Calculated properties

Within GGA-PBEsol, cubic NiScZn2 in Fm-3m (on the lattice of TiNiZn2) is found to have a mean NN distance of 2.564 Å and an average Sc-site bond length (8 nearest neighbors) of 2.564 Å. Within GGA-PBE, orthorhombic barium diiodide in Pnma (+2.25% uniaxial strain along [100], other dimensions held) is found to have a mean NN distance of 3.553 Å, a minimum first-shell coordination distance d_min of Ba of 3.542 Å and a maximum first-shell bond length around barium of 3.654 Å.